Calculated properties

When hexagonal NbSe2 (niobium diselenide) [P63/mmc] is calculated with rev-vdW-DF2, the density of states N(E) averaged over approximately EF ± 0.4 eV is 0.629 states/eV per atom.

We ran HSE06 on Fe2CoNi [Pmmm] and found that its density of states N(E) averaged over approximately EF ± 0.4 eV is 0.400 states/eV per atom, its spin polarization near the Fermi level is -50.45 % and its maximum local spin moment is 3.179 μB.